DFT results

rev-vdW-DF2 predicts that the reaction TaNF2* + H* → TaNF* + HF* on N-terminated ε-TaN(10-11) (remark: the saddle is only one stage's, and another may be higher; freeing the products takes more than this barrier; DFT didn't follow the whole path; a reactant or product has no intact minimum) has a transition-state Ta–F bond length for the bond being broken of 3.23 Å, a fluorine-hydrogen distance in the activated complex (bond being formed) of 0.96 Å, a magnitude of the imaginary vibrational wavenumber at the saddle point, slab kept rigid of 69 cm-1, a net charge on the adsorbate at the saddle point (Bader partitioning) of -0.37 e and an E$_{ZPE}$(TS) − E$_{ZPE}$(IS) of 0.00 eV.
r²SCAN gives an O atom (bonded to 2 In and 1 Ga; 2.92 Å from the defect) at an O vacancy holding one H (charge -1; as H on metal; the missing O was bonded to 2 Ga and 2 Zn; nearest metals Ga at 1.8 Å, Zn at 2.5 Å, Ga at 2.9 Å, In at 3.3 Å and Zn at 3.5 Å) in low-density non-crystalline InGaZnO$_4$ (mass density 5.24 g/cm³) (remark: not checked against measurements; a learned potential made the glass; it may ionize in a larger cell; metals trap two of the electrons, and in HSE06 such forms are almost never as stable as charge +1; includes a lasting rearrangement of the glass; without the cell's charged background, about 0.2 eV higher per unit of positive charge; with the core hole its sign may differ) an initial-state O 1s core-level shift (CLS) from the mean O binding energy in the defect-free film of 0.10 eV and an initial-state contribution to the O 1s binding energy shift, referenced to the same atom with no defect present of 0.14 eV.
PBEsol ΔSCF on r2SCAN+rVV10 geometries gives a C atom (bonded to 3 H and Ga; one of 2 alike) of gaseous chlorodimethylgallium (GaMe2Cl) (single molecule in vacuum) (remark: its lab check passed, but lacked some of these elements) a binding energy E$_b$ of the carbon 1s level with respect to the vacuum level on a scale anchored to one measured peak of 290.31 eV and a shift in C 1s core ionisation energy relative to carbon attached to 4 H in CH$_4$ gas of -0.53 eV.
HSE06 on r2SCAN geometries gives an O atom (of a hydroxyl; neighbours Ga at 1.93 Å (which has 4 O), Zn at 2.12 Å (4 O), Zn at 2.37 Å (3 O); H at 0.979 Å; 0.98 Å from the defect) at interstitial H (charge -1; as a hydroxyl; nearest metals Zn at 2.3 Å, Zn at 2.4 Å, Ga at 2.5 Å, Zn at 2.5 Å and Zn at 2.6 Å) in amorphous Ga-Zn-O with Ga:Zn = 1:5 (remark: such values missed their lab check; a learned potential made the glass; it may ionize in a larger cell; metals trap two of the electrons, and in HSE06 such forms are almost never as stable as charge +1; includes a lasting rearrangement of the glass) a C_Q(¹⁷O) of -5.18 MHz and an asymmetry η$_Q$ of the quadrupole coupling tensor of 0.29.
r2SCAN+rVV10 predicts that the etch step CF4(g) → CF3 (on 1 O) + F (on 1 Ti) (CF4 breaking its C-F bond) on bare anatase TiO2(101) (1.16 nm² cell) (remark: not checked against measurements) has a pre-reaction adsorption energy, negative for a bound state of -0.32 eV and a product energy with respect to the separated reactants of -1.37 eV.
ωB97X-D3(BJ) predicts that gaseous Ta(NtBu)(NMe2)2 (name: (tert-butylimido)bis(dimethylamido)tantalum) has a Hirshfeld partial charge on tantalum of 0.54 e, a net Hirshfeld charge on the t-butylimido ligand of -0.32 e, a charge per NMe2 ligand (Hirshfeld) of -0.11 e, a Hirshfeld atomic spin population of tantalum of 0.98, a spin population on the N-t-Bu fragment from Hirshfeld analysis of 0.00 and a Hirshfeld spin population ρ$_s$ of each NMe₂ ligand of 0.01.
r2SCAN+rVV10 gives an unsupported 12-cation-layer ZrO$_2$ (110) slab cleaved from the cubic Fm-3m phase (clean surface, symmetry-constrained) (remark: not checked against measurements; keeps its phase only while its symmetry is held) a mean surface M–(μ_3-O) bond distance of 2.16 Å and a mean Bader charge of 3-coordinate oxygen at the surface of -1.32 e.
rev-vdW-DF2 predicts that the band of the Si-O stretch of OH bonded to Si (mixed with the motion of the slab's own bonds; the higher in wavenumber of 2 such; one mode per cell) at the reacting site before the step O-H* + Si2Cl6 → O-Si(SiCl3)Cl2* + HCl (SiCl3 = trichlorosilyl) on amorphous SiO$_2$ surface with 4.1 OH groups per nm² (1.5 nm² surface cell) (remark: such values missed their lab check in r2SCAN+rVV10; one small patch, and a learned potential made the glass) has an ω$_{harm}$ of 933 cm-1.
B3LYP-D4/C-PCM predicts that the aqueous etch step in which H2O cleaves the Ge-Ge bond of Ge(GeH$_3$)(OH)$_2$-GeH$_3$ (cluster model of Ge) with assistance from NH$_3$ (microsolvated by 3 extra waters, 1 mol/L etchant, associative route) (remark: this method missed its lab check; ωB97M-V's barriers for Ge and SiGe are far above those from measured etch rates) has a Gibbs free energy at 25 °C of the upper point relative to the lower point (points taken from the ωB97M-V barrier) of 102.1 kJ/mol.
transition-state theory on ωB97M-V//r2SCAN+rVV10 gives the reaction O-H* + HfCp2Cl2 → O-Hf(C5H5)2Cl* + HCl (HfCp2Cl2 = dichlorobis(cyclopentadienyl)hafnium) at a full inhibitor layer of bis(dimethylamino)dimethylsilane (bound by SiMe2(NMe2)2 + H* → SiC4H12N* + C2H7N; 1.7 per nm²), less one molecule per cell, on OH-terminated amorphous HfO$_2$ (6.7 OH nm⁻²) (1.19 nm² slab cell, gas phase at 10 Pa) (remark: not checked against measurements; from a constrained structure, not a true saddle; one patch of a glass that a learned potential made; with estimated vibrations) a k$_B$ T² d ln k/dT for the reaction from the adsorbed state at 250 °C of 1.50 eV, a log10 of the surface reaction rate constant relative to the adsorbed state, k in s⁻¹, T = 250 °C of -1.1 and a base-10 logarithm of the reactive sticking coefficient, 250 °C of -5.7.
DD-r2SCAN gives interstitial C in wurtzite AlN (space group P63mc) (net spin 1 μB at charge -1 and 0 μB at charge -2, in a metastable form at charge -1) a ΔQ (-1/-2) of 1.29 amu^½ Å and a largest atomic displacement between the -1 and -2 charge states of 0.12 Å.
r2SCAN+rVV10//rev-vdW-DF2 gives HCOO overlayer on Pt(111) (supercell area of 1.29 nm²) (remark: may be too high, as it was run without spin) an average formation energy per adsorbate at a coverage of 7.8 nm⁻², relative to gas-phase H$_2$O, CH$_4$ and H$_2$ of 1.84 eV, an average formation energy per adsorbate at a coverage of 8.6 nm⁻², relative to gas-phase H$_2$O, CH$_4$ and H$_2$ of 2.04 eV and an average formation energy per adsorbate at a coverage of 9.3 nm⁻², relative to gas-phase H$_2$O, CH$_4$ and H$_2$ of 2.28 eV.
ωB97M-V//ωB97X-D3(BJ) gives gaseous MnBr(CO)4 (name: bromotetracarbonylmanganese) (remark: not checked against measurements; far from the other functionals) an adiabatic IP of 7.32 eV.
DFT-LDA predicts that polar orthorhombic (Pca21) ZrO$_2$ with Mg on 3.12% of the cation sites and compensating vacancies on 1.56% of the O sites (uniform switching with polar-spacer interchange, (111) film, ε$_{biax}$ = -1%, one quasirandom Zr$_{31}$MgO$_{63}$ cell) (remark: not checked against measurements) has a ferroelectric switching barrier of 41.6 meV per formula unit, an energy offset of the reversed-polarization state from the starting state, without dopant migration of 25.3 meV per formula unit and a ½ΔP on switching, c-axis component of 53.7 μC/cm².
PBEsol + defect scattering theory predicts that a Zr$_{i}$ center in cubic Zr$_3$Al (space group Pm$\bar{3}$m) (remark: not checked against measurements; a host atom left its site as it relaxed) has a Δρ$_0$/c in the dilute limit of 61.4 μΩ cm per at.%.
ωB97M-V/SMD//B3LYP-D4 predicts that the reaction of the F⁻ ion with Si(SiH$_3$)$_2$(OH)-H (a cluster model of Si) in water that breaks the Si-H bond (microsolvated by 3 extra waters, 1 mol/L etchant, associative route) (remark: this method missed its lab check) has an electronic energy of the reactant complex relative to the isolated reactants of -45.5 kJ/mol, an electronic energy of transition state 1 (silicon–fluorine bond formation) referenced to the infinitely separated reactants of -29.5 kJ/mol, an electronic energy ΔE of the addition intermediate referenced to the free reactants of -39.8 kJ/mol, an electronic energy of the second transition state relative to the separated reactants (Si-H breaks and 2 H transfers) of 22.6 kJ/mol and a product complex (PC) electronic energy relative to infinitely separated reactants of -80.1 kJ/mol.
r²SCAN gives a C$_{i}$ center in sapphire (alumina) (charge 0, atom: Al with 5 O at 1.84 to 2.08 Å and 1 C at 1.91 Å, 1.9 Å from the defect) a ground-state Bader charge of Al of 2.47 e and a defect-induced change in the Bader charge on aluminum of -0.04 e.
GGA-PBEsol gives a Ru$_{C}$ center in 4H-silicon carbide (space group P6$_3$mc) (4H, C(k) site, neutral charge state) (remark: from a small supercell, whose images affect the defect strongly) a distance between Ru and its 4 nearest Si neighbours of 2.16 Å and a stretching force constant between ruthenium and each of its 4 nearest silicon atoms of 19.6 eV/Å².
rev-vdW-DF2 gives SiH$_2$F_ad → SiHF_ad + H_ad on TiSi$_2$(021) (C49 phase, Si termination, axes b > c > a) (remark: not checked against measurements) an energy of reaction with all species adsorbed separately of -0.13 eV.
scalar-relativistic r2SCAN gives an isolated neutral Pd–Pt atom pair (platinum projectile, palladium target at rest, energies in the laboratory system, classical scattering by the repulsive branch of the lowest state identified) (remark: not checked against measurements) a S$_n$ at 283 eV of 676 eV Å², a S$_n$ at 850 eV of 1350 eV Å², a S$_n$ at 2833 eV of 2650 eV Å² and a S$_n$ at 8499 eV of 4530 eV Å².
r2SCAN+rVV10 gives Gd-doped wurtzite Al$_{0.75}$Sc$_{0.25}$N with Gd on 4.17% of cation sites (zero stress, single Al$_{34}$Sc$_{12}$Gd$_2$N$_{48}$ SQS, homogeneous polarization switching via the nonpolar h-BN-like phase) (remark: this method missed its lab check; real films switch at far lower fields) an intrinsic coercive field for forward switching, from the steepest slope of the energy path of 18.7 MV/cm and an ideal coercive field from the steepest point of the switching energy profile, backward of 17.9 MV/cm.
rev-vdW-DF2 gives the reaction RuH(PF3)4* → RuH(PF3)3* + PF3* on Al-terminated RuAl(100) (remark: this method missed its lab check) a barrier height from the adsorbed reactant to the transition state of 1.05 eV.
HSE predicts that O_i near the a-HfO$_2$/a-InGaZn$_4$O$_7$ interface (2.8 Å into the amorphous InGaZn4O7 from interface 1, bonded to 1 In + 1 O + 1 Zn at charge +1, bonded to 1 Ga + 3 Zn at charge -2) (remark: one site in one model; the glass itself may hold the carrier; this method missed its lab check; includes rebonding) has a vertical charge transition level above the VBM of amorphous InGaZn$_4$O$_7$ (charge +1 → 0) of 2.37 eV, a reorganisation energy released in charge state 0 after vertical charge transition from +1 of 1.54 eV and a ΔQ (+1/0) of 5.0 amu^½ Å.
r²SCAN predicts that orthorhombic antipolar Hf$_{0.5}$Zr$_{0.5}$O$_2$ (space group No. 61, Pbca) containing indium on 12.5% of its cation sites and charge-balancing oxygen vacancies on 3.12% of its O sites (zero external stress, random alloy modelled by one Hf$_{14}$Zr$_{14}$In$_4$O$_{62}$ SQS) (remark: not checked against measurements) has an energy difference from the polar Pca2_1 phase, E − E(Pca2_1) of -9.2 meV per formula unit.
r2SCAN+rVV10 gives the reaction Ru(EtCp)2 → C14H17Ru* + H* (by C-H scission; Ru(EtCp)2 = bis(ethylcyclopentadienyl)ruthenium) at a full inhibitor layer of acetylacetone (enol) (bound by Hacac → C5H7O2* + ½ H2; 2.7 per nm²), less one molecule per cell, on bare Cu(111) (1.48 nm² cell) (remark: the inhibitors move aside, over an unknown barrier) a Bader charge on the reacting Cu atom in the transition state of 0.18 e, a Bader charge on the reacting C atom in the transition state of -0.34 e and a Bader charge on the reacting H atom in the transition state of -0.13 e.
r2SCAN+rVV10 predicts that free-standing monolayer h-BN with a single B vacancy, at 6% biaxial tension (supercell containing 71 atoms, periodic in-plane) has an E$_{HOMO}$ − E$_{vac}$ of -6.23 eV and a LUMO level (vacuum level = 0) of -4.73 eV.
GGA-PBEsol gives rs-GaN with 41.7 cation% Y (zero external stress, random alloy modelled by one Ga$_{28}$Y$_{20}$N$_{48}$ SQS) (remark: not checked against measurements) an a-axis lattice constant of 4.595 Å.
B2GP-PLYP-D3(BJ)//ωB97X-D3(BJ) predicts that gaseous WOS2 (name: oxodisulfidotungsten) (remark: not checked against measurements; spin-contaminated) has a vertical ionization potential of 9.50 eV and an AIE (cation rearranges) of 9.51 eV.
HSE06+rVV10 on r2SCAN+rVV10 geometries predicts that one Mg atom on free-standing monolayer h-BN with a four-atom hole (one N and its three neighbours) (where it lands, in a periodic sheet of 68 atoms) has a highest occupied molecular orbital (HOMO) energy with respect to the vacuum on the atom's side of the sheet of -6.38 eV and an energy of the lowest unoccupied state referenced to the atom-side vacuum level of -5.41 eV.
r2SCAN+rVV10 predicts that HfCl4 adsorbed on a full inhibitor layer of trimethoxy(propyl)silane (bound by Si(nPr)(OMe)3 → SiC5H13O2* + CH2O* + ½ H2; 2.0 per nm²), less one molecule per cell, on clean tungsten (110) surface (surface cell area 1.48 nm²) (remark: not checked against measurements; the reference layer relaxed to a lower form) has an adsorption energy of the intact molecule, negative when bound of -2.69 eV.
CCSD(T)//ωB97X-D3(BJ) predicts that gaseous InS (name: indium monosulfide) (remark: not checked against measurements) has a vertical ionization potential of 8.81 eV, an adiabatic IP of 8.29 eV, a vertical electron affinity of 2.65 eV, an AEA of 2.67 eV and a negative-ion vertical detachment energy of 2.68 eV.
rev-vdW-DF2 predicts that AlH2(iPr-amd) adsorbed on Al/Ni-terminated NiAl(110) (iPr-amd: N,N'-diisopropylacetamidinate) has a vibrational zero-point energy change accompanying adsorption of 0.01 eV, a q$_{Bader}$(ads) of 0.44 e, a ΔWF on adsorption, 1.64 nm² per adsorbate of -1.10 eV and a highest harmonic vibrational frequency of the adsorbate of 3091 cm-1.